TaNbO5 (#8)
functional: PBE+D3
mass density: 5.98 g/cm3

ScTaO2F4 (Amm2)
functional: r2SCAN+rVV10
mass density: 4.46 g/cm3
energy above the lowest-energy combination of other phases: 84 meV/atom
atomization energy per atom: 6.42 eV/atom

calcite LuBO3 (R-3c)
functional: r²SCAN
mass density: 6.89 g/cm3
energy above the lowest-energy combination of other phases: 13 meV/atom
atomization energy per atom: 7.13 eV/atom
expt.: LuBO3 (phase not stated): density 6.9 g/cm³

Tl2GeSe2 (R-3m)
functional: r2SCAN+rVV10
mass density: 7.74 g/cm3
energy above the lowest-energy combination of other phases: 116 meV/atom
atomization energy per atom: 3.14 eV/atom
Fermi-level density of states: 0.03 per eV per atom

InI (#221)
functional: r2SCAN+rVV10
mass density: 5.57 g/cm3
atomization energy per atom: 2.51 eV/atom
expt.: InI (Cmcm): density 5310 kg/m³, or 5.31 g/cm³, cohesive energy 2.35 eV per atom

BaSr3Pd (#221)
functional: r²SCAN
mass density: 3.61 g/cm3
energy above the lowest-energy combination of other phases: 23 meV/atom
atomization energy per atom: 2.58 eV/atom
Fermi-level density of states: 0.58 per eV per atom

SrB2H6 (#160)
functional: optB86b-vdW
mass density: 2.09 g/cm3
energy above the lowest-energy combination of other phases: 25 meV/atom

chalcopyrite ZnSiAs2 (#122)
functional: r²SCAN
mass density: 4.71 g/cm3
energy above the lowest-energy combination of other phases: -107 meV/atom
atomization energy per atom: 3.24 eV/atom
expt.: density 4.7 g/cm³ (chalcopyrite)

GaNbO4 (#12)
functional: r²SCAN
mass density: 5.04 g/cm3
energy above the lowest-energy combination of other phases: -11 meV/atom
atomization energy per atom: 6.00 eV/atom

SrSn2 (Imma)
functional: r²SCAN
mass density: 5.73 g/cm3
energy above the lowest-energy combination of other phases: 98 meV/atom
atomization energy per atom: 3.28 eV/atom
Fermi-level density of states: 0.43 per eV per atom

BaCdAs2O7 (P-1)
functional: r²SCAN
mass density: 5.27 g/cm3
energy above the lowest-energy combination of other phases: -19 meV/atom
atomization energy per atom: 4.48 eV/atom

Cu2MgHfSe4 (P-3m1)
functional: r²SCAN
mass density: 6.45 g/cm3
atomization energy per atom: 4.17 eV/atom
Fermi-level density of states: 0.322 per eV per atom

PbAu2Cl8 (#97)
functional: r2SCAN+rVV10
mass density: 5.05 g/cm3
energy above the lowest-energy combination of other phases: -16 meV/atom
atomization energy per atom: 2.68 eV/atom

glaserite-type Tl2MoO4
functional: r²SCAN
mass density: 6.83 g/cm3
energy above the lowest-energy combination of other phases: 9 meV/atom
atomization energy per atom: 4.69 eV/atom

SrPbI4 (#26)
functional: r2SCAN+rVV10
mass density: 5.85 g/cm3
energy above the lowest-energy combination of other phases: 35 meV/atom
atomization energy per atom: 3.11 eV/atom

Y2Ir2AlGe3 (#71)
functional: r²SCAN
mass density: 8.83 g/cm3
energy above the lowest-energy combination of other phases: 50 meV/atom
atomization energy per atom: 5.61 eV/atom
Fermi-level density of states: 0.39 per eV per atom

RbMoO3F (#10)
functional: LDA
mass density: 4.29 g/cm3

rock salt SnP
functional: r²SCAN
mass density: 5.81 g/cm3
atomization energy per atom: 3.32 eV/atom
Fermi-level density of states: 0.30 per eV per atom
expt.: density 5.86 g/cm³ (NaCl type, high-pressure phase quenched to ambient, powder X-ray diffraction)

PdHg4 (Im-3m)
functional: r2SCAN+rVV10
mass density: 12.48 g/cm3
energy above the lowest-energy combination of other phases: -14 meV/atom
atomization energy per atom: 1.60 eV/atom
Fermi-level density of states: 0.23 per eV per atom

BaAl (#63)
functional: PBEsol
mass density: 3.82 g/cm3
Fermi-level density of states: 1.43 per eV per atom
expt.: BaAl (phase not stated): density 3.924 g/cm³ (X-ray density)

ThCoSn (#189)
functional: r²SCAN
mass density: 10.80 g/cm3
energy above the lowest-energy combination of other phases: -3 meV/atom
atomization energy per atom: 5.08 eV/atom
Fermi-level density of states: 0.27 per eV per atom

Sc2RhIr (#123)
functional: r²SCAN
mass density: 9.64 g/cm3
energy above the lowest-energy combination of other phases: 11 meV/atom
Fermi-level density of states: 0.25 per eV per atom

Ni2H (#224)
functional: r²SCAN
mass density: 8.02 g/cm3
energy above the lowest-energy combination of other phases: 116 meV/atom
atomization energy per atom: 3.77 eV/atom
Fermi-level density of states: 1.18 per eV per atom

ScIn4P5S20 (C2), no spin
functional: r2SCAN+rVV10
mass density: 3.02 g/cm3
atomization energy per atom: 3.72 eV/atom

LiY3SiSe6S (P21)
functional: r2SCAN+rVV10
mass density: 4.99 g/cm3
energy above the lowest-energy combination of other phases: 6 meV/atom
atomization energy per atom: 4.96 eV/atom

K6MgO4 (#186)
functional: r²SCAN
mass density: 2.64 g/cm3
energy above the lowest-energy combination of other phases: -16 meV/atom
atomization energy per atom: 3.16 eV/atom

Y2AlSi3 (#44)
functional: r²SCAN
mass density: 4.08 g/cm3
atomization energy per atom: 4.90 eV/atom
Fermi-level density of states: 0.481 per eV per atom

Na2Ti3S6 (#148)
functional: r2SCAN+rVV10
mass density: 2.97 g/cm3
energy above the lowest-energy combination of other phases: 7 meV/atom
atomization energy per atom: 4.83 eV/atom
Fermi-level density of states: 0.45 per eV per atom

Rb2Se2 (#189)
functional: r2SCAN+rVV10
mass density: 3.58 g/cm3
energy above the lowest-energy combination of other phases: 14 meV/atom
atomization energy per atom: 2.87 eV/atom

NaHfZrN3 (#12)
functional: r²SCAN
mass density: 7.59 g/cm3
atomization energy per atom: 6.17 eV/atom

TmZn5 (P6/mmm)
functional: r²SCAN
mass density: 8.48 g/cm3
energy above the lowest-energy combination of other phases: 3 meV/atom
Fermi-level density of states: 0.28 per eV per atom

TlPb2Bi (#139)
functional: r2SCAN+rVV10
mass density: 11.22 g/cm3
energy above the lowest-energy combination of other phases: 40 meV/atom
atomization energy per atom: 2.75 eV/atom
Fermi-level density of states: 0.47 per eV per atom